Simulation summary

hybrid DFT (HSE06) predicts that Mg7CuSi4 in Cm (middle pair) (remark: doubtful: it includes the strain energy of another functional's geometry) has an interaction energy of the pair (negative for attraction) of 0.619 eV.
DFT (PBEsol) predicts that orthorhombic intermetallic Au5Ag6Cu in Immm has a volume of 16.4 Å³ per atom.
optB88-vdW gives Sb substituting for Te (site 2 of 2) in Cd3Zn3S4Te2 in P3m1 (1 in 8) (remark: doubtful: it includes the strain energy of another functional's geometry) a substitution energy of 1.30 eV.
r2SCAN+D3(BJ) predicts that Zn substituting for Te in hexagonal GaTe in P63/mmc (1 in 16) has a lattice constant a of 4.064 Å, a lattice constant c of 16.92 Å, a mean distance from the doped site to its 3 nearest neighbours of 2.491 Å and a change in volume per atom of -0.736 %.
DFT (r2SCAN) predicts that a cubic zirconium indium nitride Zr6In2N(111) slab in Fm-3m (15.4 Å thick film) has a density of states within about 0.2 eV of the Fermi level of 1.200 states/eV per atom.
rSCAN gives Cs2AgCoI6 in P-3m1 (remark: doubtful: it includes the strain energy of another functional's geometry) a formation energy of -0.94 eV per atom.
hybrid DFT (HSE06) predicts that a tetragonal intermetallic MoCu4(110) slab in I4/mmm (7.2 Å thick film) has a density of states within about 0.2 eV of the Fermi level of 0.459 states/eV per atom.
hybrid DFT (HSE06) predicts that the Hg_Al defect in rhombohedral intermetallic Ti2AgAl3 in R-3m (1 out of 12) has a substitution energy of 0.92 eV.
PET-OMat-S+D3(BJ) (machine-learned potential) predicts that the neutral V_Br defect (next to 2 Ca and 1 Hg) in monoclinic calcium mercury bromide Ca2HgBr6 in C2/m (27-atom simulation cell, with respect to the elemental phases) has a formation energy of 2.76 eV.
DFT (PBEsol) predicts that MnFe2Sn in R-3m (remark: doubtful) has a density of states within about 0.4 eV of the Fermi level of 0.946 states/eV per atom and a largest spin moment on one atom of 2.745 μB.
DFT (PBEsol) predicts that tetragonal intermetallic Pt2PdCu3 in P4/mmm has a formation energy of -0.11 eV per atom.
DFT (PBEsol) gives the neutral Ca_Sr defect (14-fold site) in rhombohedral intermetallic Sr4CaAl9 in R-3m (28-atom simulation cell) a density of states within about 0.4 eV of the Fermi level of 0.462 states/eV per atom.
DFT (r2SCAN) gives Cu3Ru3Nb2 in P-3m1 a volume of 14.1 Å³ per atom.
PBEsol+DMFT predicts that a neutral Ni vacancy in Ni2AlO4 in I41/amd (28-atom cell) has a largest lasting moment of a d shell in the paramagnet of 1.829 μB and a largest instantaneous moment of a d shell of 1.872 μB.
MS2 gives the neutral V_O defect (site 3 of 4) in monoclinic CSiO4 in P2_1 (24-atom simulation cell, with respect to the elemental phases) (remark: doubtful: it includes the strain energy of another functional's geometry) a formation energy of 4.89 eV.
DFT (r2SCAN) predicts that Sb substituting for S (site 3 of 4) in Cd6ZnS4Se3 in R3m (1 in 12) has a largest spin moment on one atom of 0.304 μB.